Calculated properties

With DFT-HSE06, we obtain for a thin film exposing the (100) face of Pd2SrSi2 (ca. 8 Å thick, outermost palladium exchanged for copper) an electronic DOS in a window of about ±0.2 eV centered on the Fermi energy of 0.445 states/eV per atom.

With MS2, we obtain for Ga5N3Se2S (Pmm2, orthorhombic) a theoretical band gap of 0.0 eV.